Computed values

## amorphous In-Ga-Zn-O (In:Ga:Zn = 2:1:3), Zn atom (neighbours O at 1.85, 1.95 and 2.01 Å; nearest metal Zn at 3.03 Å; 3.72 Å from the defect) at an O vacancy holding one H (charge 0; as H on metal; the missing O was bonded to 3 In and 1 Zn; nearest metals In at 2.0 Å, In at 2.1 Å, Zn at 2.4 Å, Zn at 3.2 Å and Zn at 3.2 Å)
LAK on r2SCAN geometries results
remark: not checked against measurements; a learned potential made the glass; it may ionize in a larger cell; the isotropic part lacks core polarization; this form is never the stable one in HSE06
A$_{iso}$(⁶⁷Zn): 133 MHz
⁶⁷Zn hyperfine coupling A$_{xx}$ (smallest-magnitude principal value): 123 MHz
zinc-67 principal hyperfine parameter A of intermediate magnitude: 127 MHz
largest-magnitude principal component of the zinc-67 hyperfine interaction: 148 MHz

## reaction Al(C2H5)(EtCp)* → Al(EtCp)* + C2H5* on Al/Ni-terminated NiAl(110)
r2SCAN+rVV10//rev-vdW-DF2 results
remark: this method puts whole depositions too far uphill
reaction energy at infinite separation of the adsorbed species: -0.19 eV

## monoclinic indium gallium zinc oxide (P2/m), Co replacing Ga (CoGa), cation-ordered cell, M = 3 μB at charge +1, M = 4 μB at charge 0
DD-r2SCAN + one-dimensional multiphonon theory with HSE06 coupling results
remark: the spin is unsure; from an extrapolated curve; other routes probably dominate; such values missed their lab check badly, and real capture can be far faster
direct NMP hole capture cross section, 300 K, charge state 0: 8.3e-17 cm²

## initially unpassivated copper (100) surface with iodine adsorbed to an areal density of 11.8 atoms/nm², removal of one surface atom as CuI2(g), simulation cell with a 1.01 nm² cross-section parallel to the surface
RPBE//r2SCAN+rVV10 results
remark: not checked against measurements; a rebuilt layer, which a real surface needn't reach; an upper bound
lowest removal energy found among the sites, with any ligands supplied by the surface: -0.04 eV

## second transition state in the aqueous cleavage of the Si-Sb bond of SiH2(OH)-SbH2 (a cluster model of antimony-doped silicon) by HF2⁻, 3 further explicit waters, etchant at 1 mol/L, associative path; at this point: Si-Sb breaks and H transfer
B3LYP-D4/C-PCM results
length of the Si–Sb bond to the leaving group: 3.334 Å
abs(ν$_{imag}$): 53 cm^-1

## OH adsorbed on amorphous HfO2 with 6.7 OH per nm², adsorbed as the whole molecule, 0.84 per square nanometre
rev-vdW-DF2//r2SCAN+rVV10 results
remark: not checked against measurements; one small patch, and a learned potential made the glass
adsorption energy, defined as E(adsorbate/surface) − E(surface) − E(free adsorbate): -1.70 eV

## gaseous ZnMe(OMe), name: methoxo(methyl)zinc
ωB97M-V without VV10//ωB97X-D3(BJ) results
remark: not checked against measurements
α$_{iso}$ (static, electronic): 8.21 Å3

## polar orthorhombic (Pca21) Hf0.5Zr0.5O2 with Pb on 6.25% of the cation sites and compensating vacancies on 3.12% of the O sites, stress-free, one quasi-random Hf15Zr15Pb2O62 cell, single domain, axis 1 the long one and 3 along the polarization as counted from fluorite
r²SCAN results
remark: not checked against measurements
elastic stiffness C$_{44}$: 85 GPa
elastic stiffness C$_{55}$: 78 GPa
elastic stiffness C$_{66}$: 104 GPa

## the reaction RuCp2(g) + 25 O3(g) → Ru(s) + 10 CO2(g) + 25 O2(g) + 5 H2O(g)
RPBE//rev-vdW-DF2 results
remark: this method missed its lab check, putting depositions too far uphill
electronic energy of reaction: -88.83 eV
reaction free energy ΔG(T = 200 °C, p$_i$ = 1 bar for each gas): -98.08 eV
reaction free energy ΔG(T = 300 °C, p$_i$ = 1 bar for each gas): -100.12 eV
reaction free energy ΔG(T = 400 °C, p$_i$ = 1 bar for each gas): -102.10 eV

## bare (0001) facet of β-phase Si$_3$N$_4$, band of the C-H stretch of CH3 bonded to N (the 2nd highest in wavenumber of 3 such; one mode per cell) at the reacting site after the step Hf(NEtMe)4 → Hf(NEtMe)3* + NEtMe*, cell covering 1.5 square nanometres
r2SCAN+rVV10 results
remark: not checked against measurements; the product may have lower forms
infrared intensity per cell for polarization perpendicular to the surface: 6.2 km/mol

## oxygen-deficient m-Hf$_{0.5}$Zr$_{0.5}$O$_2$, S.G. P21/c, 3.12% of the oxygen sublattice vacant without charge compensation, cell and ions relaxed to zero stress, single Hf$_{16}$Zr$_{16}$O$_{62}$ SQS cell
GGA-PBEsol results
remark: not checked against measurements
energy difference from the polar Pca2_1 phase, E − E(Pca2_1): -42.8 meV per formula unit

## gas-phase reaction Ca(MeCp)2 → Ca(MeCp) + MeCp
r2SCAN-D4//PBE0-D3(BJ) results
remark: not checked against measurements
bond-breaking enthalpy at 298 K: 365.2 kJ/mol